Crystal  Symmetry  Theory  Lowest optical phonon frequency at Γ (imaginary shown as negative) [cm⁻¹]
Pd2AgSn  P-6m2  PET-OMat-S (machine-learned potential)  119.1